Computed values

Q: What does r2SCAN+D4 give for Bi₂OS₂ in #12?
A: The modulus of rigidity is 16 GPa and the Young's modulus is 42 GPa.

Task: estimate the r²SCAN result for SrPd2Zn3 in P6/mmm.
Answer: modulus of rigidity 36 GPa and Young's modulus 96 GPa

Q: What does r2SCAN+rVV10 give for ZrHg in #123?
A: The modulus of rigidity is 52 GPa and the Young's modulus is 135 GPa.

Task: estimate the r²SCAN result for Cr₃Ni₁₂Zn in #123.
Answer: modulus of rigidity 97 GPa and Young's modulus 249 GPa